Simulation summary

Crystal  Symmetry  Case  Theory  Computed minimum direct band gap [eV]  lab value
antifluorite diberyllium carbide  -  -  HSE06@PBE  5.084  -
GeSi5N8  I-4, no. 82  -1% biaxial strain in the (110) plane  r2SCAN  4.486  -
thortveitite-type indium digermanate  C2/m, no. 12  +3.6% biaxial strain in the (010) plane, other dimensions held  HSE06@PBE  2.833  unstrained In2Ge2O7 (C2/m): band gap 4.43 eV
cubic PbTiO3  Pm-3m  -  PBEsol  1.620  -
SiSe2 (silicon(IV) selenide)  I-42d, no. 122  -  HSE06  3.113  -
inverse perovskite lithium strontium hydride  -  -  HSE06  3.895  -
RbLuAsI  R3m, no. 160  at 4 GPa  WC  1.722  -
cubic CsPbCl3  Pm-3m  -0.8% biaxial strain in the (111) plane  GW (G₀W₀@PBE)  3.143  -